DFT results

| formula | space group | system | experiment | functional | result |
|---|---|---|---|---|---|
| trigonal CsRb3(CN2)2 | P-3m1 | - | - | DFT-r2SCAN | volume 24 Å^3/atom |
| triclinic Al3BO6 | P-1 | - | - | DFT-r2SCAN | bulk elastic modulus 220 GPa |
| rhombohedral Li3Sr3W2N7 | R-3m | - | - | DFT-r2SCAN | density ρ 4.74 g cm⁻³; cohesive energy of the solid 4.77 eV/atom |
| rhombohedral KBiTe2 | R-3m | - | - | r2SCAN+rVV10 | density ρ 5.75 g cm⁻³; cohesive energy of the solid 2.85 eV/atom |
| tetragonal AgGaB4S8 | P-4 | - | - | DFT-r2SCAN | net magnetic moment μ 0.0 μB per atom |
| orthorhombic K2PdH2 | Immm | - | - | DFT-PBE | volume 19 Å^3/atom |
| tetragonal Mn3Rh | I4/mmm | - | - | DFT-r2SCAN | density ρ 7.90 g cm⁻³; decomposition energy (negative if stable) 8 meV per atom; cohesive energy of the solid 4.10 eV/atom; total DOS at the Fermi energy 0.43 per eV per atom |
| trigonal SrAlSn | P3m1 | - | - | DFT-r2SCAN | bulk elastic modulus 42 GPa |
| orthorhombic NiPtZn2 | Pbcm | non-spin-polarized | - | r2SCAN+rVV10 | density ρ 12.28 g cm⁻³; cohesive energy of the solid 3.92 eV/atom; total DOS at the Fermi energy 0.444 per eV per atom |
| orthorhombic TcMn6Ir6 | Immm | - | - | DFT-r2SCAN | maximum local moment m_max 3.55 μB; saturation magnetization 0.00 T; Fermi-level spin polarization magnitude 0.0 %; energy of the lowest non-ferromagnetic order relative to the ferromagnetic state -371 meV per magnetic atom |
| ZnInSnN3 | Cm | - | - | DFT-HSE06 | computed direct band gap 0.75 eV |
| monoclinic ZnTiTa2O8 | P2 | - | - | r2SCANh | computed E_gap 4.0 eV |
| cubic CaCu2In | Fm-3m | - | - | DFT-r2SCAN | volume 18 Å^3/atom |
| MnHfV2O8 | I-4m2 | - | - | r2SCAN+U | volume 12 Å^3/atom |
| alpha-BiFeO3 | - | - | density 8.4 g/cm³ | DFT-PBE | density ρ 8.12 g cm⁻³; decomposition energy (negative if stable) 22 meV per atom; cohesive energy of the solid 4.58 eV/atom |
| monoclinic NaNb3O6 | C2/m | - | - | DFT-r2SCAN | volume 14 Å^3/atom |